Relaxed structures from a DFT study of the aqueous cleavage of the Si-N bond of Si(NHSiH3)F2-NHSiH3 (a cluster model of silicon nitride) by HF with HCl; 3 further explicit waters, its parts already together

They can include metastable forms and fragments. Learned potentials proposed many of the starting structures.

The reactants' complex (1 Cl, 3 F, 16 H, 2 N, 3 O and 3 Si atoms, singlet), relaxed in B3LYP-D4 in a continuum of water:
28
pbc="F F F"
F -2.013 0.993 2.598
Si -1.329 0.531 1.218
F -2.55 -0.189 0.458
N -0.029 -0.465 1.57
Si 0.432 -1.368 2.988
N -0.86 1.856 0.24
Si 0.613 2.806 0.5
F -1.726 -1.45 -2.517
Cl 2.165 -1.892 -0.434
O -0.676 -2.895 -0.955
O 1.859 0.288 -2.575
O -0.566 0.825 -2.39
H 0.592 -0.683 0.774
H 1.837 -1.065 3.349
H 0.312 -2.828 2.756
H -0.469 -0.971 4.094
H -1.649 2.442 -0.057
H 0.571 3.925 -0.466
H 1.779 1.935 0.245
H 0.686 3.333 1.885
H -1.262 -2.095 -1.803
H 2.399 1.057 -2.331
H 0.259 -2.587 -0.785
H -1.127 -2.849 -0.095
H 0.474 0.613 -2.483
H 2.036 -0.396 -1.874
H -0.702 1.182 -1.463
H -1.058 -0.053 -2.449

The products' complex (1 Cl, 3 F, 16 H, 2 N, 3 O and 3 Si atoms, singlet), relaxed in B3LYP-D4 in a continuum of water:
28
pbc="F F F"
F -0.193 3.721 2.14
Si -0.052 2.115 1.712
F -1.144 1.708 2.864
N -0.094 0.214 1.211
Si -0.055 -1.024 2.521
N -0.384 -0.686 -2.444
Si 0.425 -2.301 -2.167
F -0.602 2.427 0.199
Cl 3.005 -0.092 0.31
O -2.417 -0.351 -0.482
O 1.346 1.434 -1.899
O 1.564 2.091 1.982
H -0.937 0.051 0.628
H 0.438 -2.288 1.936
H -1.436 -1.184 3.017
H 0.854 -0.545 3.58
H -0.723 -0.574 -3.408
H 1.709 -2.246 -2.889
H 0.584 -2.422 -0.709
H -0.494 -3.312 -2.724
H 0.713 0.034 0.587
H 0.785 2.039 -1.385
H -2.938 -1.138 -0.257
H 0.268 0.126 -2.257
H -3.068 0.359 -0.6
H 1.951 1.029 -1.233
H -1.208 -0.553 -1.811
H 2.103 1.368 1.58

An intermediate (1 Cl, 3 F, 16 H, 2 N, 3 O and 3 Si atoms, singlet), relaxed in B3LYP-D4 in a continuum of water:
28
pbc="F F F"
F 0.087 -1.761 1.899
Si -0.228 -0.763 0.594
F -1.246 0.224 1.491
N 1.281 0.339 1.068
Si 1.15 1.425 2.514
N -1.747 -1.861 0.12
Si -1.514 -3.174 -1.112
F 0.76 -1.668 -0.42
Cl 2.245 2.859 -0.869
O -0.881 2.838 -0.59
O 1.131 0.609 -2.734
O -0.611 0.282 -0.851
H 2.08 -0.295 1.199
H 0.679 0.616 3.653
H 2.513 1.935 2.773
H 0.233 2.526 2.18
H -2.499 -1.234 -0.196
H -0.548 -4.141 -0.563
H -1.068 -2.541 -2.365
H -2.839 -3.806 -1.29
H 1.777 -0.106 -2.847
H 0.052 0.282 -1.623
H -0.84 1.261 -0.687
H -1.139 3.131 0.299
H 1.62 1.33 -2.266
H 1.573 0.948 0.278
H -2.111 -2.273 0.99
H 0.089 3.019 -0.646

An intermediate (1 Cl, 3 F, 16 H, 2 N, 3 O and 3 Si atoms, singlet), relaxed in B3LYP-D4 in a continuum of water:
28
pbc="F F F"
F 0.302 -2.479 1.091
Si 0.102 -1.759 -0.435
F -0.397 -3.175 -1.066
N 1.704 -1.184 -0.44
Si 2.896 -1.316 0.817
N -1.311 -0.8 0.296
Si -2.338 -1.591 1.584
F -0.249 -0.989 -1.944
Cl -0.447 1.832 1.806
O 1.7 2.221 -0.436
O -2.042 2.406 -0.832
O -0.038 1.636 -2.192
H -0.896 1.971 -1.712
H 4.103 -0.601 0.333
H 2.454 -0.692 2.088
H 3.267 -2.725 1.102
H -1.91 -0.43 -0.455
H -1.612 -1.495 2.86
H -3.586 -0.802 1.613
H -2.594 -2.978 1.158
H 1.987 -0.64 -1.254
H 0.734 1.886 -1.539
H 1.127 2.148 0.368
H 1.977 3.151 -0.471
H -1.651 2.351 0.075
H -2.274 3.339 -0.96
H -0.913 0.069 0.745
H -0.093 0.645 -2.202

An intermediate (1 Cl, 3 F, 16 H, 2 N, 3 O and 3 Si atoms, singlet), relaxed in B3LYP-D4 in a continuum of water:
28
pbc="F F F"
F 1.997 -2.503 -1.088
Si 1.257 -1.287 -0.295
F 1.082 -2.263 1.086
N -0.591 -1.357 -0.473
Si -1.481 -2.855 0.079
N 2.044 -0.069 0.595
Si 2.346 -0.022 2.305
F 1.292 -0.35 -1.747
Cl -2.135 0.793 1.244
O 0.07 1.984 -1.888
O 0.162 2.789 0.515
O -2.372 1.284 -1.846
H -0.863 -1.119 -1.436
H -0.724 -4.025 -0.399
H -1.603 -2.795 1.543
H -2.803 -2.773 -0.574
H -0.996 -0.569 0.102
H 1.099 -0.096 3.105
H 3.245 -1.113 2.755
H 3.009 1.277 2.583
H 2.32 0.765 0.079
H 0.587 1.136 -1.911
H 0.172 2.37 -0.927
H -0.931 1.719 -1.956
H -0.14 3.705 0.625
H -0.564 2.227 0.884
H -2.483 1.159 -0.871
H -2.994 1.987 -2.091

An intermediate (1 Cl, 3 F, 16 H, 2 N, 3 O and 3 Si atoms, singlet), relaxed in B3LYP-D4 in a continuum of water:
28
pbc="F F F"
F -0.396 -0.784 -2.865
Si 0.499 0.045 -1.793
F 0.875 1.194 -2.938
N 0.103 -1.319 -0.509
Si 0.376 -3.048 -0.991
N -0.336 1.295 -0.767
Si -0.952 2.834 -1.533
F 2.072 -0.242 -1.519
Cl -2.783 -0.243 0.474
O 1.285 -0.693 2.029
O -1.187 -0.848 3.122
O 1.52 1.864 1.163
H 0.64 -1.126 0.368
H 0.697 -3.79 0.245
H -0.878 -3.524 -1.603
H 1.501 -3.078 -1.945
H -1.142 0.859 -0.249
H -1.719 2.457 -2.733
H -1.822 3.432 -0.501
H 0.208 3.692 -1.823
H -0.893 -1.221 -0.215
H 1.53 0.979 1.608
H 0.431 -0.774 2.531
H 1.934 -1.237 2.499
H -1.383 -0.147 3.762
H -1.745 -0.636 2.336
H 0.351 1.568 0.01
H 1.216 2.491 1.837

An intermediate (1 Cl, 3 F, 16 H, 2 N, 3 O and 3 Si atoms, singlet), relaxed in B3LYP-D4 in a continuum of water:
28
pbc="F F F"
F -0.805 -0.971 2.279
Si -0.511 -0.29 0.759
F 0.811 -1.298 0.517
N 0.642 1.018 1.603
Si 0.022 2.694 1.853
N -1.671 -1.657 -0.011
Si -3.416 -1.252 -0.27
F -1.853 0.737 0.966
Cl 3.52 1.706 0.162
O 2.627 -2.015 -2.384
O 1.933 0.459 -1.998
O -0.247 0.396 -0.831
H 0.923 0.627 2.511
H -1.06 2.648 2.854
H 1.153 3.498 2.364
H -0.428 3.213 0.548
H -1.601 -2.495 0.581
H -4.029 -2.433 -0.92
H -3.485 -0.084 -1.166
H -4.031 -1.018 1.048
H 2.241 -0.498 -2.146
H 0.978 0.423 -1.524
H -0.844 1.114 -1.086
H 2.925 -2.435 -1.561
H 2.553 0.881 -1.311
H 1.537 1.094 1.075
H -1.251 -1.939 -0.906
H 3.367 -2.123 -3.003
